Q: What does r2SCAN give for GaFe2 (P6_3/mmc, no. 194)?
A: The heat of formation is 0.0 eV/atom.

Q: What does r2SCAN give for UCe3N6 (R-3, no. 148)?
A: The heat of formation is -1.6 eV/atom.

Q: What does r2SCAN+rVV10 give for OsC6N4H8Cl4 (P-1, no. 2)?
A: The heat of formation is -0.2 eV/atom.

Task: estimate the r2SCAN+rVV10 result for InTe2 (Cmcm, no. 63).
Answer: heat of formation -0.3 eV/atom

Task: estimate the r2SCAN result for Bi6MgO20As4 (P-1, no. 2).
Answer: heat of formation -1.5 eV/atom

Q: What does r2SCAN+rVV10 give for CeK3Sb2Te6 (C2/m, no. 12)?
A: The heat of formation is -1.0 eV/atom.

Q: What does r2SCAN give for NiMn2Sb6 (P-31m, no. 162)?
A: The heat of formation is 0.0 eV/atom.

Task: estimate the r2SCAN result for NbTa2Ti2B6 (Cmmm, no. 65).
Answer: heat of formation -0.9 eV/atom

Q: What does r2SCAN+rVV10 give for La6Se5S (C2/m, no. 12)?
A: The heat of formation is -2.3 eV/atom.

Task: estimate the r2SCAN+rVV10 result for ThPbCl14 (P1, no. 1).
Answer: heat of formation -1.1 eV/atom

Task: estimate the r2SCAN result for PdLaAs (P6_3/mmc, no. 194).
Answer: heat of formation -1.4 eV/atom

Q: What does r2SCAN give for Pd3MgSc2 (P-3m1, no. 164)?
A: The heat of formation is -0.9 eV/atom.

Q: What does r2SCAN give for VMoRh2 (Cmmm)?
A: The heat of formation is -0.3 eV/atom.

Q: What does r2SCAN give for PtScLa (P4/nmm, no. 129)?
A: The heat of formation is -1.0 eV/atom.

Q: What does r2SCAN+rVV10 give for RbSCN (Pnma, no. 62)?
A: The heat of formation is -0.5 eV/atom.
In experiments on RbSCN (Pbcm), the formation enthalpy is -226 kJ/mol, or -0.586 eV/atom (298 K).

Q: What does r2SCAN+rVV10 give for C15H13FN2O3 (P-1)?
A: The heat of formation is -0.3 eV/atom.